formula & space group & case & method & energy relative to the unstrained cell [meV/atom] & shear stress [GPa] \\
\hline
ordered NiSe$_{0.5}$S$_{0.5}$ & P$\bar{6}$m2 & [1$\bar{1}$00], [0001] shear strain component = +3.6% & PET-MAD-S 1.6 (machine-learned potential) & 0.115 & 0.131 \\